DFT results

| formula | symmetry | system | functional | remark | ⁶⁷Zn isotropic hyperfine interaction A_iso [MHz] | axial hyperfine parameter b(⁶⁷Zn) (where A∥ = a + 2b) [MHz] |
|---|---|---|---|---|---|---|
| monoclinic ZnGaInO4 | P2/m | N replacing O adjacent to Zn on the Ga site, Ga and Zn ordered in rows, charge +1, spin 1/2, on the O site with 2 Ga and 2 Zn at a mean 1.99 Å, about Cs symmetry, nucleus: Zn with 4 O at 1.91 to 2.01 Å, part of the defect, 3.16 Å from the atom with the most spin | r²SCAN on HSE06 geometries | this charge is never the stable one; the isotropic part lacks core polarization | -0.33 | 0.09 |
| ZnO | - | N replacing O adjacent to N replacing O, charge +1, spin 1/2, about C1 symmetry, nucleus: Zn with 3 O at 1.95 to 2.00 Å and 1 Zn at 2.57 Å, 5.25 Å from the atom with the most spin | DD-PBE0 on HSE06 geometries | this charge is never the stable one; the isotropic part lacks core polarization | 30.2 | 0.86 |